Calculated properties

Crystal, System, Method, Remark, Result
the first intermediate in the aqueous cleavage of the Sc-O bond of Sc(OH)2(H2O)-OSi(OH)3 (a cluster model of a silicate of Sc) by HF2⁻, "3 further explicit waters, etchant at 1 mol/L, a path on which the metal first binds the new group; at this point: with the bond whole and a new group other than water on the metal", B3LYP-D4/C-PCM, -, Sc(central)–O(leaving) bond length 2.077 Å; internuclear separation R(Sc–F) of the new bond 1.962 Å; angle of the new bond relative to the bond to the leaving group 170 degrees
gas-phase reaction Sc(OH)2Cl + H2O → Sc(OH)3 + HCl, -, ωB97X-D3(BJ), a structure keeps a stray imaginary mode, r_Sc–O (new bond in product 1) 1.88 Å; Mayer bond order of the new Sc-O bond in the first product 0.91; Hirshfeld charge q(Sc) in the first product 0.85 e